DFT-r2SCAN gives trigonal Zr2TlPbN (space group P3m1) a density of 9.46 g/cm³, an E_hull (compound itself excluded from the hull) of 160 meV atom⁻¹, an E_coh of 4.97 eV atom⁻¹ and a total density of states (TDOS) at E_F of 0.59 per eV per atom.
r²SCAN+rVV10 gives rhombohedral TlBO3 (space group R-3c) a density of 7.66 g/cm³, an E_hull (compound itself excluded from the hull) of -42 meV atom⁻¹ and an E_coh of 5.20 eV atom⁻¹.
DFT-PBE predicts that tetragonal Hf2GaSb3 (space group P-4m2) has a density of 9.75 g/cm³, an E_hull (compound itself excluded from the hull) of -26 meV atom⁻¹, an E_coh of 4.36 eV atom⁻¹ and a total density of states (TDOS) at E_F of 0.38 per eV per atom.
r²SCAN+rVV10 predicts that rhombohedral ScInF6 (space group R-3) has a density of 4.06 g/cm³, an E_hull (compound itself excluded from the hull) of 2 meV atom⁻¹ and an E_coh of 5.08 eV atom⁻¹.
DFT-r2SCAN predicts that ThCuAs2 (space group P4/nmm) has a density of 9.15 g/cm³, an E_hull (compound itself excluded from the hull) of 37 meV atom⁻¹, an E_coh of 4.80 eV atom⁻¹ and a total density of states (TDOS) at E_F of 0.27 per eV per atom.
DFT-r2SCAN gives tetragonal YPd2Si2 (space group I4/mmm) a density of 7.00 g/cm³, an E_hull (compound itself excluded from the hull) of -71 meV atom⁻¹, an E_coh of 5.31 eV atom⁻¹ and a total density of states (TDOS) at E_F of 0.44 per eV per atom.
r²SCAN+rVV10 predicts that rhombohedral Mg(OH)2 (space group R-3m) has a density of 2.36 g/cm³, an E_hull (compound itself excluded from the hull) of 15 meV atom⁻¹ and an E_coh of 4.33 eV atom⁻¹. Experimentally, Mg(OH)2 (P-3m1) has a density of 2.4 g/cm³ (293 K) and a cohesive energy of 2005.9 kJ/mol (298.15 K, atomisation enthalpy at 298 K).
r²SCAN+rVV10 predicts that trigonal UMoO4F4 (space group P321) has a density of 4.68 g/cm³, an E_hull (compound itself excluded from the hull) of 41 meV atom⁻¹ and an E_coh of 5.61 eV atom⁻¹.